| Crystal | Space group | System | Method | Remark | Result |
|---|---|---|---|---|---|
| HCHO* → CH2* + O*, Ir(111), 2.5 Me-amd nm⁻² precoverage | - | 1.61 nm² cell, Me-amd: N,N'-dimethylacetamidinate | RPBE//rev-vdW-DF2 | any barrier to entering the layer is left out | energy of the transition state relative to the gas-phase reactant 0.83 eV |
| amorphous In-Ga-Zn-O (In:Ga:Zn = 1:3:6) | - | In atom (neighbours O at 2.05, 2.07, 2.13, 2.16 and 2.17 Å; nearest metal Ga at 3.07 Å), quenched, defect-free, sample ID 8 | r2SCAN ΔSCF | not checked against measurements; a learned potential made the glass | core-level In 3d binding-energy shift (relative to its element's mean in the defect-free film) -0.29 eV |
| cristobalite-like GeSe2 | I-42d, #122 | nickel at an interstitial site | DD-RSH-CAM | a lower state may be missing; this method missed its lab check on levels | zero phonon line (hole capture at charge +1) 1.56 eV; relaxation energy (hole capture at charge +1) 0.20 eV; mean phonon energy (hole capture at charge +1) 24 meV; lower bound on the Huang Rhys factor (hole capture at charge +1) 8.2; classical barrier to nonradiative capture (hole capture at charge +1) 2.35 eV; emission peak if radiative (hole capture at charge +1) 1.36 eV |
| a single Mg adatom on Ag(100) | - | - | r2SCAN+rVV10 | - | distance to the nearest Ag atom (at its lowest site) 2.73 Å; height above the clean surface's outermost atom (at its lowest site) 1.81 Å; Bader charge (at its lowest site) 1.09 e; magnitude of its Hirshfeld spin moment (at its lowest site) 0.00 μB |